Computed values

- YGaH4F2 (space group I4/mmm, #139): PBEsol mass per unit volume 2.758 g/cm^3, mean nearest-neighbour (NN) spacing 1.827 Å, lattice parameter a 5.391 Å, c-axis length 8.314 Å, Y-site bond length averaged over the 6 nearest neighbours 2.120 Å
- AuCuBr6 (space group P-3, #147): r²SCAN mass per unit volume 5.674 g/cm^3, mean nearest-neighbour (NN) spacing 2.544 Å, lattice parameter a 6.603 Å, c-axis length 17.21 Å
- Mg4Hg2STe5 (space group P3m1, #156): r²SCAN mass per unit volume 6.247 g/cm^3, mean nearest-neighbour (NN) spacing 2.908 Å, lattice parameter a 4.173 Å, c-axis length 20.59 Å, Hg-site bond length averaged over the 6 nearest neighbours 3.005 Å
- CaTiSeO6 (space group P-31c, #163): r²SCAN mass per unit volume 4.027 g/cm^3, mean nearest-neighbour (NN) spacing 1.885 Å, lattice parameter a 5.010 Å, c-axis length 9.974 Å